First-principles data

Compound	Space group	Method	D_calc [g cm⁻³]
Nd2MgN2Se	#194	r2SCAN	6.35